a-In–Ga–Zn–O with cation ratio In:Ga:Zn = 1:1:2, Zn atom (neighbours O at 1.81, 1.89 and 2.21 Å; H at 1.75 Å; nearest metal Ga at 2.73 Å; 1.75 Å from the defect) at an O vacancy holding two H (charge +2; as one H on metal and a hydroxyl; the missing O was bonded to 1 In and 3 Zn; nearest metals Zn at 2.0 Å, Zn at 2.0 Å, In at 2.1 Å, Zn at 2.4 Å and Zn at 3.6 Å) / r²SCAN (remark: such values missed their lab check; a learned potential made the glass) / QCC C_Q for Zn-67: -38.2 MHz / asymmetry parameter η of the electric field gradient tensor: 0.74
layered hexagonal (held flat) AlN with Sc on 41.7% of the cation sites, with the dopants filling whole columns along c, stress-free, Al28Sc20N48 cell / r²SCAN+rVV10 / ECN(Al): 4.3 / mean bond length at Al sites: 1.972 angstrom / ECN(Sc): 4.9 / mean bond length at Sc sites: 2.121 angstrom / ECN(N): 4.5 / mean bond length at N sites: 2.028 angstrom
gaseous In(SiMe3)Cl2, name: dichloro(trimethylsilyl)indium / ωB97M-V//ωB97X-D3(BJ) / Cl 3p character of the orbital vacated on vertical ionization: 34 % / Si 3p character of the orbital vacated on vertical ionization: 27 % / In 5s character of the orbital vacated on vertical ionization: 11 % / C 2p character of the orbital vacated on vertical ionization: 8 % / In 5p character of the orbital vacated on vertical ionization: 8 % / H 1s character of the orbital vacated on vertical ionization: 6 %
amorphous InGaZnO4 generated with a cooling rate of 270 K/ps, O atom (bonded to 3 In and 1 Zn at 2.03 to 2.30 Å), defect-free, quenched sample 3 / HSE06 on r²SCAN geometries (remark: such values missed their lab check; a learned potential made the glass) / ¹⁷O quadrupole coupling C_Q (eQV_zz/h): -1.73 MHz